{"compound": "anatase TiO2 with 4 Ga for Ti and 4 Sb for Ti in 8 formula units", "system": "lowest arrangement found, stress-free, space group P2/c", "method": "r²SCAN+rVV10", "remark": "not checked against measurements", "effective number of neighbours coordinating antimony": 6, "greatest distance of any Sb atom from its ideal site [Å]": 0.06, "greatest distance of any O atom from its ideal site [Å]": 0.04}
{"compound": "t-Hf0.5Zr0.5O2:Sb (P42/nmc) with 18.8% Sb on the cation sublattice and 4.69% charge-compensating V_O on the O sublattice", "system": "fully relaxed, single Hf13Zr13Sb6O61 SQS", "method": "r²SCAN+rVV10", "remark": "the tetragonal cell is distorted, and is tetragonal only on average", "effective number of nearest neighbors of Sb": 4.3, "mean Sb bond length [Å]": 2.122, "effective number of nearest neighbors of Hf": 6.5, "mean Hf bond length [Å]": 2.128, "effective number of nearest neighbors of Zr": 6.4, "mean Zr bond length [Å]": 2.144}
{"compound": "rutile-structured TiO2 with Ti-site co-substitution of 1 Be and 2 Sb per 8-f.u. supercell", "system": "most favorable arrangement found, P1 symmetry, no external stress", "method": "r²SCAN+rVV10", "remark": "not checked against measurements; the rutile cell is partly reconstructed", "effective number of neighbours coordinating antimony": 5.9, "greatest distance of any Sb atom from its ideal site [Å]": 0.15, "mean titanium–ligand distance [Å]": 1.932, "shortest Ti bond length [Å]": 1.790, "effective number of neighbours coordinating titanium": 5.4, "greatest distance of any Ti atom from its ideal site [Å]": 0.28}
{"compound": "P21/c ZrO2 with 18.8% of the cations replaced by Sb, charge-balanced by O vacancies at 4.69% site concentration", "system": "fully relaxed, single Zr26Sb6O61 SQS", "method": "r²SCAN+rVV10", "effective number of nearest neighbors of Sb": 4.0, "mean Sb bond length [Å]": 2.086, "effective number of nearest neighbors of Zr": 6.5, "mean Zr bond length [Å]": 2.136, "effective number of nearest neighbors of O": 3.2, "mean O bond length [Å]": 2.133}
{"compound": "polar orthorhombic (Pca21) HfO2 with Sb on 18.8% of the cation sites and compensating vacancies on 4.69% of the O sites", "system": "fully relaxed, single Hf26Sb6O61 SQS", "method": "r²SCAN+rVV10", "effective number of nearest neighbors of Sb": 4.3, "mean Sb bond length [Å]": 2.122, "effective number of nearest neighbors of Hf": 6.4, "mean Hf bond length [Å]": 2.121, "effective number of nearest neighbors of O": 3.2, "mean O bond length [Å]": 2.122}
{"compound": "rutile TiO2 with 1 La for Ti and 1 Sb for Ti in 8 formula units", "system": "lowest arrangement found, stress-free, space group C2", "method": "r²SCAN+rVV10", "remark": "not checked against measurements; the rutile cell is partly reconstructed; functionals give different forms of the rutile cell", "effective number of neighbours coordinating antimony": 6, "greatest distance of any Sb atom from its ideal site [Å]": 0.06, "mean lanthanum–ligand distance [Å]": 2.344, "shortest La bond length [Å]": 2.285, "effective number of neighbours coordinating lanthanum": 5.8, "greatest distance of any La atom from its ideal site [Å]": 0.44}